r2SCAN run on LaYCoCu (Amm2, orthorhombic) finished: interband ε2 (0.5 eV) = 74, interband ε2 (0.75 eV) = 46, interband ε2 (1 eV) = 36, interband ε2 (1.25 eV) = 27, interband ε2 (1.5 eV) = 21, interband ε2 (2 eV) = 17
r2SCAN+rVV10 run on Sn2Te3 (Pnma, orthorhombic) finished: plasma frequency = 1.05 eV, rms Fermi velocity = 3.77 ×10⁵ m/s, resistivity times mean free path = 187 ×10⁻¹⁶ Ω m², lowest plasma frequency = 0.38 eV, highest plasma frequency = 1.68 eV, resistivity times mean free path along best axis = 79.2 ×10⁻¹⁶ Ω m²
r2SCAN+rVV10 run on Fr2CrSe2 (Ibam) finished: mean Bader charge (Fr) = 0.76 e, mean Bader charge (Cr) = 1.02 e, mean Bader charge (Se) = -1.27 e
r2SCAN+U+rVV10 run on KBaMnCl5 (C2/c, monoclinic) finished: electron density of states mass = 0.30 m_e, effective density of conduction states at 300 K = 4.1e+18 per cm³, distance to the next conduction band of its spin = 1.10 eV, distance to the conduction bottom of the other spin = 0.32 eV, hole mass = 6.7 m_e, hole density of states mass = 3.3 m_e
r2SCAN run on Pt3Ga4 (C2/m, monoclinic) finished: mean Bader basin volume (Pt) = 22.0 Å³, mean Bader basin volume (Ga) = 14.9 Å³
r2SCAN run on Zr3ZnIn2 (P4/mmm, tetragonal) (remark: metallic, and in good metals electrons carry most of the heat) finished: electronic thermal conductivity by Wiedemann Franz at 300 K = 23 W/(m K), bulk over shear modulus = 2.00, longitudinal sound speed = 4.74 km/s, transverse sound speed = 2.60 km/s, mean sound speed = 2.90 km/s, Debye temperature = 314 K, minimum lattice thermal conductivity = 0.73 W/(m K)
r2SCAN+rVV10 run on Ca(PF6)2 (calcium hexafluorophosphate) (P-4m2, tetragonal) finished: formation energy = -3.1 eV per atom
r2SCAN run on HfZr5 (P-62m, hexagonal) finished: interband ε2 (3 eV) = 17, interband ε2 (5 eV) = 8.3